First-principles data

Task: estimate the AM05 result for SnNaH [P2₁/m].
Answer: theoretical band gap Eg 0.00 eV